## nickel aluminum phosphide (NiAlP) (space group F4̄3m)
PET-OMat-S (machine-learned potential) results
G_VRH: 36.55 GPa
Hill-averaged Young's modulus: 100.5 GPa
elastic constant C11: 163.2 GPa
elastic constant C12: 118.4 GPa
elastic constant C44: 50.71 GPa
Poisson's ratio νH in the Hill approximation: 0.374